Computed values

layered hexagonal (held flat) Ga0.75Sc0.25N with In on 2.08% of the cation sites, stress-free, one quasi-random Ga35Sc12InN48 cell | HSE06 on r²SCAN+rVV10 geometries (remark: not checked against measurements) | valence band offset relative to the wurtzite phase (anion-aligned): 0.80 eV | LUMO level relative to the wurtzite phase's LUMO, aligned at the anions: -0.01 eV
zb-GaN:Sc with Sc on 50% of cation sites, unstressed, disorder represented by a single Ga24Sc24N48 quasirandom cell | HSE06 on r²SCAN+rVV10 geometries (remark: not checked against measurements) | valence band offset relative to the wurtzite phase (anion-aligned): 0.08 eV | LUMO level relative to the wurtzite phase's LUMO, aligned at the anions: 0.52 eV
rock salt-type AlN:Sc (16.7% of cations), unstressed, disorder represented by a single Al40Sc8N48 quasirandom cell | HSE06 on r²SCAN+rVV10 geometries (remark: not checked against measurements) | valence band offset relative to the wurtzite phase (anion-aligned): 1.11 eV | LUMO level relative to the wurtzite phase's LUMO, aligned at the anions: -0.31 eV
sphalerite-structure AlN:(Ca,Si) with 4.17 at.% Ca and 4.17 at.% Si relative to all cations, unstressed, disorder represented by a single Al44Ca2Si2N48 quasirandom cell | HSE06 on r²SCAN+rVV10 geometries (remark: not checked against measurements) | valence band offset relative to the wurtzite phase (anion-aligned): 0.59 eV | LUMO level relative to the wurtzite phase's LUMO, aligned at the anions: -1.10 eV
zb-GaN:In with In on 50% of cation sites, unstressed, disorder represented by a single Ga24In24N48 quasirandom cell | HSE06 on r²SCAN+rVV10 geometries (remark: not checked against measurements) | valence band offset relative to the wurtzite phase (anion-aligned): 0.00 eV | LUMO level relative to the wurtzite phase's LUMO, aligned at the anions: -0.17 eV
zb-Al0.67Sc0.33N:Y with Y on 4.17% of cation sites, unstressed, disorder represented by a single Al30Sc16Y2N48 quasirandom cell | HSE06 on r²SCAN+rVV10 geometries (remark: not checked against measurements) | valence band offset relative to the wurtzite phase (anion-aligned): -0.01 eV | LUMO level relative to the wurtzite phase's LUMO, aligned at the anions: -0.67 eV
layered hexagonal (held flat) ZnO with Sr on 33.3% of the cation sites, stress-free, one quasi-random Zn32Sr16O48 cell | HSE06 on r²SCAN+rVV10 geometries (remark: not checked against measurements) | valence band offset relative to the wurtzite phase (anion-aligned): 0.11 eV | LUMO level relative to the wurtzite phase's LUMO, aligned at the anions: 0.01 eV
zb-Al0.67Sc0.33N:B with B on 16.7% of cation sites, unstressed, disorder represented by a single Al24Sc16B8N48 quasirandom cell | HSE06 on r²SCAN+rVV10 geometries (remark: not checked against measurements) | valence band offset relative to the wurtzite phase (anion-aligned): 0.33 eV | LUMO level relative to the wurtzite phase's LUMO, aligned at the anions: -0.31 eV
rock salt-type AlN:Ga (16.7% of cations), unstressed, disorder represented by a single Al40Ga8N48 quasirandom cell | HSE06 on r²SCAN+rVV10 geometries (remark: not checked against measurements) | valence band offset relative to the wurtzite phase (anion-aligned): 0.71 eV | LUMO level relative to the wurtzite phase's LUMO, aligned at the anions: 0.47 eV
rock salt GaN with Sc on 16.7% of the cation sites, stress-free, one quasi-random Ga40Sc8N48 cell | HSE06 on r²SCAN+rVV10 geometries (remark: not checked against measurements) | valence band offset relative to the wurtzite phase (anion-aligned): 0.45 eV | LUMO level relative to the wurtzite phase's LUMO, aligned at the anions: -0.43 eV
zb-AlN:Yb with Yb on 8.33% of cation sites, unstressed, disorder represented by a single Al44Yb4N48 quasirandom cell | HSE06 on r²SCAN+rVV10 geometries (remark: not checked against measurements; 4f levels left out) | valence band offset relative to the wurtzite phase (anion-aligned): -0.13 eV | LUMO level relative to the wurtzite phase's LUMO, aligned at the anions: -0.95 eV
zb-AlN:Lu with Lu on 4.17% of cation sites, unstressed, disorder represented by a single Al46Lu2N48 quasirandom cell | HSE06 on r²SCAN+rVV10 geometries (remark: not checked against measurements) | valence band offset relative to the wurtzite phase (anion-aligned): -0.10 eV | LUMO level relative to the wurtzite phase's LUMO, aligned at the anions: -1.09 eV
planar-constrained hexagonal h-AlN with 16.7% of the cations replaced by Dy, unstressed, disorder represented by a single Al40Dy8N48 quasirandom cell | HSE06 on r²SCAN+rVV10 geometries (remark: not checked against measurements; 4f levels left out) | valence band offset relative to the wurtzite phase (anion-aligned): 1.21 eV | LUMO level relative to the wurtzite phase's LUMO, aligned at the anions: -0.26 eV
sphalerite-structure AlN:(Ca,Ta) with 25 at.% Ca and 12.5 at.% Ta relative to all cations, unstressed, disorder represented by a single Al30Ca12Ta6N48 quasirandom cell | HSE06 on r²SCAN+rVV10 geometries (remark: not checked against measurements) | valence band offset relative to the wurtzite phase (anion-aligned): -0.10 eV | LUMO level relative to the wurtzite phase's LUMO, aligned at the anions: -0.36 eV
layered hexagonal (held flat) AlN with Ca on 12.5% of the cation sites and Ge on 12.5% of the cation sites, stress-free, one quasi-random Al36Ca6Ge6N48 cell | HSE06 on r²SCAN+rVV10 geometries (remark: not checked against measurements) | valence band offset relative to the wurtzite phase (anion-aligned): 0.41 eV | LUMO level relative to the wurtzite phase's LUMO, aligned at the anions: 0.31 eV
rock-salt AlN co-doped with 16.7 at.% Mg and 16.7 at.% Zr (cation basis), unstressed, disorder represented by a single Al32Mg8Zr8N48 quasirandom cell | HSE06 on r²SCAN+rVV10 geometries (remark: not checked against measurements) | valence band offset relative to the wurtzite phase (anion-aligned): 0.14 eV | LUMO level relative to the wurtzite phase's LUMO, aligned at the anions: -0.37 eV
zb-GaN:B with B on 2.08% of cation sites, unstressed, disorder represented by a single Ga47BN48 quasirandom cell | HSE06 on r²SCAN+rVV10 geometries (remark: not checked against measurements) | valence band offset relative to the wurtzite phase (anion-aligned): 0.00 eV | LUMO level relative to the wurtzite phase's LUMO, aligned at the anions: -0.19 eV
rock-salt AlN co-doped with 25 at.% Mg and 25 at.% Ti (cation basis), unstressed, disorder represented by a single Al24Mg12Ti12N48 quasirandom cell | HSE06 on r²SCAN+rVV10 geometries (remark: not checked against measurements) | valence band offset relative to the wurtzite phase (anion-aligned): 0.13 eV | LUMO level relative to the wurtzite phase's LUMO, aligned at the anions: -0.55 eV
rock salt-type ZnO:Mg (8.33% of cations), unstressed, disorder represented by a single Zn44Mg4O48 quasirandom cell | HSE06 on r²SCAN+rVV10 geometries (remark: not checked against measurements) | valence band offset relative to the wurtzite phase (anion-aligned): 0.07 eV | LUMO level relative to the wurtzite phase's LUMO, aligned at the anions: 0.32 eV
sphalerite-structure GaN:(Zn,Ti) with 4.17 at.% Zn and 4.17 at.% Ti relative to all cations, unstressed, disorder represented by a single Ga44Zn2Ti2N48 quasirandom cell | HSE06 on r²SCAN+rVV10 geometries (remark: not checked against measurements) | valence band offset relative to the wurtzite phase (anion-aligned): 0.36 eV | LUMO level relative to the wurtzite phase's LUMO, aligned at the anions: -0.19 eV
layered hexagonal (held flat) AlN with Zn on 25% of the cation sites and Zr on 25% of the cation sites, stress-free, one quasi-random Al24Zn12Zr12N48 cell | HSE06 on r²SCAN+rVV10 geometries (remark: not checked against measurements) | valence band offset relative to the wurtzite phase (anion-aligned): 0.55 eV | LUMO level relative to the wurtzite phase's LUMO, aligned at the anions: -0.36 eV
Mg/Ta co-substituted AlN in the layered hexagonal phase, kept flat, with cation-site fractions of 16.7% and 8.33%, respectively, unstressed, disorder represented by a single Al36Mg8Ta4N48 quasirandom cell | HSE06 on r²SCAN+rVV10 geometries (remark: not checked against measurements) | valence band offset relative to the wurtzite phase (anion-aligned): 0.62 eV | LUMO level relative to the wurtzite phase's LUMO, aligned at the anions: -0.54 eV
Y-doped AlN in the planar-constrained layered hexagonal phase (8.33% overall cation substitution, dopants only in every other (0001) plane), no external stress, supercell composition Al44Y4N48 | HSE06 on r²SCAN+rVV10 geometries (remark: not checked against measurements) | valence band offset relative to the wurtzite phase (anion-aligned): 1.19 eV | LUMO level relative to the wurtzite phase's LUMO, aligned at the anions: 0.13 eV
zinc blende AlN with Mg on 4.17% of the cation sites and Zr on 4.17% of the cation sites, stress-free, one quasi-random Al44Mg2Zr2N48 cell | HSE06 on r²SCAN+rVV10 geometries (remark: not checked against measurements) | valence band offset relative to the wurtzite phase (anion-aligned): 0.53 eV | LUMO level relative to the wurtzite phase's LUMO, aligned at the anions: -1.03 eV